{"compound": "β-Si₃N₄(0001) with NH₂ and NH coverages of 6.0 and 6.0 nm⁻²", "system": "etch step (*N)2Si(OH)2 + HF(g) → (*N)SiF(OH)2 + *NH (HF breaking the Si-N back bond; once the site has reacted with 1 H2O; the site also has a dative bond to *NH2), 1.50 nm² cell", "method": "HSE06-D3(BJ)//r2SCAN+rVV10 with a ωB97M-V cluster correction", "remark": "not checked against measurements; includes the relief of any strain from the step before; other bonds change too", "reaction energy (from the separated reactants to the product) [eV]": -1.82}
{"compound": "polar orthorhombic (Pca21) Hf₀.₅Zr₀.₅O₂", "system": "clamped to the polar phase's (101) plane at +3% biaxial strain, in its own lowest orientation, one quasi-random Hf16Zr16O64 cell", "method": "DFT-PBEsol", "remark": "not checked against measurements", "energy relative to the polar Pca21 film [meV per formula unit]": 0.0}
{"compound": "hydroxyl-terminated monoclinic HfO₂(1̄11) with 2.3 terminal and 2.3 bridged OH per nm²", "system": "band of the symmetric Hf-O stretch of OH bonded to two Hf (mixed with the bend of OH bonded to two Hf; one mode per cell) at the reacting site after the step OH* + MeSO3H → O3SMe* + H2O, 1.3 nm² cell", "method": "r2SCAN+rVV10", "remark": "the product may have lower forms", "mean length of the stretching bonds [Å]": 2.136, "Cartesian force constant between the bond's two atoms (along the bond) [eV/Å²]": 6.0}
{"compound": "Li atom dissolved interstitially in amorphous Ti₄₂Si₈N₅₀", "system": "relaxed from the largest voids, mean over sites", "method": "RPBE on r2SCAN geometries", "remark": "not checked against measurements; a learned potential made the glass; the glass settled further at some sites", "solution energy (against bulk Li) [eV]": -0.84}